Simulation summary

v2-sregTM gives Al₄CO₄ in Cmc2₁, no. 36 (+0.5% axial strain in the [100] direction) a lowest photon energy hν with α ≥ 10 μm⁻¹ of 5.206 eV, a reflectivity R(λ = 589 nm) of 9.336 %, a n at 589 nm of 1.880, an extinction coefficient κ (λ = 589 nm) of 0.000, a n at 193 nm of 2.410 and an extinction coefficient κ (λ = 193 nm) of 0.785. In the lab, unstrained Al4CO4 (orthorhombic) shows a refractive index of 2.01 (at 589 nm, greatest principal value).
hybrid DFT (HSE06) predicts that rubidium lead cadmium selenide (Rb₂PbCd₂Se₄) in C2/m, no. 12 (pressure: 6 GPa) has a lowest photon energy hν with α ≥ 10 μm⁻¹ of 3.231 eV, a reflectivity R(λ = 589 nm) of 21.98 %, a n at 589 nm of 2.766, an extinction coefficient κ (λ = 589 nm) of 0.000, a n at 193 nm of 1.841 and an extinction coefficient κ (λ = 193 nm) of 1.702.
hybrid DFT (HSE06) gives chalcopyrite GaCuSe₂ a lowest photon energy hν with α ≥ 10 μm⁻¹ of 2.754 eV, a reflectivity R(λ = 589 nm) of 23.47 %, a n at 589 nm of 2.869, an extinction coefficient κ (λ = 589 nm) of 0.163, a n at 193 nm of 2.460 and an extinction coefficient κ (λ = 193 nm) of 1.741. As measured, it has a refractive index of 2.8 (chalcopyrite).
revPBE0 predicts that Ir4As4TeS3 in R3 has a lowest photon energy hν with α ≥ 10 μm⁻¹ of 3.440 eV, a reflectivity R(λ = 589 nm) of 32.51 %, a n at 589 nm of 3.653, an extinction coefficient κ (λ = 589 nm) of 0.000, a n at 193 nm of 2.905 and an extinction coefficient κ (λ = 193 nm) of 2.805.
r²SCAN+D4 predicts that wurtzite GaAs (sheared by +1.8% between the [0001] and [11̄00] axes) has a lowest photon energy hν with α ≥ 10 μm⁻¹ of 2.439 eV, a reflectivity R(λ = 589 nm) of 34.35 %, a n at 589 nm of 3.818, an extinction coefficient κ (λ = 589 nm) of 0.219, a n at 193 nm of 1.400 and an extinction coefficient κ (λ = 193 nm) of 2.858. Measurements on unstrained GaAs (zincblende, F-43m) find a refractive index of 3.6 (single crystal, n0).
DFT-PBEsol gives lead cadmium tin sulfide (Pb₂Cd₃SnS₆) in P3m1, no. 156 a lowest photon energy hν with α ≥ 10 μm⁻¹ of 1.344 eV, a reflectivity R(λ = 589 nm) of 45.63 %, a n at 589 nm of 4.481, an extinction coefficient κ (λ = 589 nm) of 1.711, a n at 193 nm of 1.234 and an extinction coefficient κ (λ = 193 nm) of 1.685.
DFT-PBEsol gives indium niobium oxide (InNbO₄) in C2/c, no. 15 a lowest photon energy hν with α ≥ 10 μm⁻¹ of 3.515 eV, a reflectivity R(λ = 589 nm) of 19.30 %, a n at 589 nm of 2.567, an extinction coefficient κ (λ = 589 nm) of 0.000, a n at 193 nm of 2.189 and an extinction coefficient κ (λ = 193 nm) of 1.200.
hybrid DFT (HSE06) gives AuKS₂O₈ in P1̄, no. 2 a lowest photon energy hν with α ≥ 10 μm⁻¹ of 3.960 eV, a reflectivity R(λ = 589 nm) of 10.16 %, a n at 589 nm of 1.936, an extinction coefficient κ (λ = 589 nm) of 0.000, a n at 193 nm of 1.436 and an extinction coefficient κ (λ = 193 nm) of 0.223.
r²SCAN0+SOC gives ZrAg₃NaSe₂S₂ in Cmm2, no. 35 a lowest photon energy hν with α ≥ 10 μm⁻¹ of 4.403 eV, a reflectivity R(λ = 589 nm) of 15.02 %, a n at 589 nm of 2.265, an extinction coefficient κ (λ = 589 nm) of 0.000, a n at 193 nm of 2.030 and an extinction coefficient κ (λ = 193 nm) of 1.341.
hybrid DFT (HSE06) predicts that ordered AlAs₀.₇₅Sb₀.₂₅ in I2₁2₁2₁, no. 24 has a lowest photon energy hν with α ≥ 10 μm⁻¹ of 3.142 eV, a reflectivity R(λ = 589 nm) of 27.40 %, a n at 589 nm of 3.197, an extinction coefficient κ (λ = 589 nm) of 0.012, a n at 193 nm of 1.568 and an extinction coefficient κ (λ = 193 nm) of 2.815.
DFT (r2SCAN) gives ordered ZrSi₀.₅Ge₀.₅O₄ in I4̄m2, no. 119 a lowest photon energy hν with α ≥ 10 μm⁻¹ of 5.546 eV, a reflectivity R(λ = 589 nm) of 11.46 %, a n at 589 nm of 2.023, an extinction coefficient κ (λ = 589 nm) of 0.000, a n at 193 nm of 2.644 and an extinction coefficient κ (λ = 193 nm) of 0.810.
DSH gives tin oxide (SnO) in Pca2₁, no. 29 (+3% axial strain along [100] at fixed cross-section) a lowest photon energy hν with α ≥ 10 μm⁻¹ of 3.658 eV, a reflectivity R(λ = 589 nm) of 18.82 %, a n at 589 nm of 2.533, an extinction coefficient κ (λ = 589 nm) of 0.000, a n at 193 nm of 1.705 and an extinction coefficient κ (λ = 193 nm) of 1.361. Measurements on unstrained SnO (P4/nmm) find a refractive index of 2.78 (at 589 nm).
hybrid DFT (HSE06) predicts that AlCu₂BS₄ in P1, no. 1 has a lowest photon energy hν with α ≥ 10 μm⁻¹ of 3.546 eV, a reflectivity R(λ = 589 nm) of 20.34 %, a n at 589 nm of 2.643, an extinction coefficient κ (λ = 589 nm) of 0.031, a n at 193 nm of 2.749 and an extinction coefficient κ (λ = 193 nm) of 1.359.
HSE06+D3 gives Sb2STe2 in P2/m (-1% uniaxial strain along [010]) a lowest photon energy hν with α ≥ 10 μm⁻¹ of 1.159 eV, a reflectivity R(λ = 589 nm) of 56.71 %, a n at 589 nm of 5.266, an extinction coefficient κ (λ = 589 nm) of 3.066, a n at 193 nm of 1.153 and an extinction coefficient κ (λ = 193 nm) of 1.795.
DFT (r2SCAN) predicts that VCoNiSi3 in R3m (+1.5% uniaxial strain along [1-100]) has a lowest photon energy hν with α ≥ 10 μm⁻¹ of 1.221 eV, a reflectivity R(λ = 589 nm) of 50.64 %, a n at 589 nm of 4.703, an extinction coefficient κ (λ = 589 nm) of 2.364, a n at 193 nm of 1.785 and an extinction coefficient κ (λ = 193 nm) of 2.589.
mBJ gives Li8WSe3O16 in P2 a lowest photon energy hν with α ≥ 10 μm⁻¹ of 4.892 eV, a reflectivity R(λ = 589 nm) of 8.006 %, a n at 589 nm of 1.789, an extinction coefficient κ (λ = 589 nm) of 0.000, a n at 193 nm of 1.913 and an extinction coefficient κ (λ = 193 nm) of 0.542.
hybrid DFT (HSE06) gives ytterbium iodide (YbI₂) in Pnnm, no. 58 (sheared by +1.8% between the [001] and [100] axes) a lowest photon energy hν with α ≥ 10 μm⁻¹ of 5.547 eV, a reflectivity R(λ = 589 nm) of 10.41 %, a n at 589 nm of 1.952, an extinction coefficient κ (λ = 589 nm) of 0.000, a n at 193 nm of 2.713 and an extinction coefficient κ (λ = 193 nm) of 1.060.
LAK predicts that cesium magnesium bismuth chloride (CsMgBiCl₆) in P312, no. 149 (pressure: 3 GPa) has a lowest photon energy hν with α ≥ 10 μm⁻¹ of 4.770 eV, a reflectivity R(λ = 589 nm) of 9.524 %, a n at 589 nm of 1.893, an extinction coefficient κ (λ = 589 nm) of 0.000, a n at 193 nm of 1.765 and an extinction coefficient κ (λ = 193 nm) of 1.143.
hybrid DFT (HSE06) predicts that lanthanum aluminum titanium oxide (LaAlTiO₅) in C2/c, no. 15 (in the unit cell of LaAlSiO₅) has a lowest photon energy hν with α ≥ 10 μm⁻¹ of 6.260 eV, a reflectivity R(λ = 589 nm) of 11.25 %, a n at 589 nm of 2.010, an extinction coefficient κ (λ = 589 nm) of 0.000, a n at 193 nm of 2.755 and an extinction coefficient κ (λ = 193 nm) of 0.227.
LAK predicts that Xe in Fmmm has a lowest photon energy hν with α ≥ 10 μm⁻¹ of 7.150 eV, a reflectivity R(λ = 589 nm) of 3.504 %, a n at 589 nm of 1.461, an extinction coefficient κ (λ = 589 nm) of 0.000, a n at 193 nm of 1.745 and an extinction coefficient κ (λ = 193 nm) of 0.011. Measurements on Xe (solid, Fm-3m) find a refractive index of 1.485 (at 589 nm, 80 K).
DFT (r2SCAN) predicts that ordered Mg₀.₅Zn₀.₅Se₀.₂₅Te₀.₇₅ in P4̄m2, no. 115 has a lowest photon energy hν with α ≥ 10 μm⁻¹ of 2.982 eV, a reflectivity R(λ = 589 nm) of 21.79 %, a n at 589 nm of 2.751, an extinction coefficient κ (λ = 589 nm) of 0.001, a n at 193 nm of 1.873 and an extinction coefficient κ (λ = 193 nm) of 2.271.
DFT-PBEsol predicts that BeCd2Te3 in Cmc21 has a lowest photon energy hν with α ≥ 10 μm⁻¹ of 2.512 eV, a reflectivity R(λ = 589 nm) of 31.09 %, a n at 589 nm of 3.506, an extinction coefficient κ (λ = 589 nm) of 0.219, a n at 193 nm of 1.229 and an extinction coefficient κ (λ = 193 nm) of 2.303.
hybrid DFT (HSE06) predicts that MoO3-II in P21/m (+1.5% shear strain between [100] and [010]) has a lowest photon energy hν with α ≥ 10 μm⁻¹ of 4.317 eV, a reflectivity R(λ = 589 nm) of 17.36 %, a n at 589 nm of 2.429, an extinction coefficient κ (λ = 589 nm) of 0.000, a n at 193 nm of 1.895 and an extinction coefficient κ (λ = 193 nm) of 1.750. When unstrained MoO3 (Pnma) is measured, the refractive index is 2.3.
BEEF-vdW gives LuSeH in P6̄m2, no. 187 a lowest photon energy hν with α ≥ 10 μm⁻¹ of 3.118 eV, a reflectivity R(λ = 589 nm) of 29.90 %, a n at 589 nm of 3.413, an extinction coefficient κ (λ = 589 nm) of 0.044, a n at 193 nm of 1.937 and an extinction coefficient κ (λ = 193 nm) of 2.382.